Computed values

| Crystal | Symmetry | Functional | Result |
|---|---|---|---|
| Cu2InSn2 | #15 | DFT-r2SCAN | spectral extent of optical hyperbolicity 0.00 eV; mean imaginary dielectric constant ε₂ due to interband transitions at wavelengths of 800 to 2500 nm 79 |
| In4SbAs3 | P-43m | r²SCAN+rVV10 | EFG V_zz (In) -0.82 ×10²¹ V/m²; asymmetry parameter η of the In EFG tensor 0.00; In NQCC (absolute value) 15.3 MHz; highest ν_NQR(In) 2.55 MHz; EFG V_zz (Sb) 0.00 ×10²¹ V/m²; EFG V_zz (As) 3.03 ×10²¹ V/m² |